DFT results

rev-vdW-DF2 run on SnTe (tin telluride) (#62) finished: energy of formation = -0.28 eV per atom [lab value: SnTe (NaCl structure (B1), Fm-3m): formation enthalpy = -61.2 kJ/mol (298 K)]
HSE06+D3 run on WMo2Se2S12 (#149) finished: energy of formation = -0.44 eV per atom
r2SCAN run on KLaFe2Co2As4 (#115) finished: energy of formation = -0.55 eV per atom
r2SCAN run on ScH2I (#14) finished: energy of formation = -0.86 eV per atom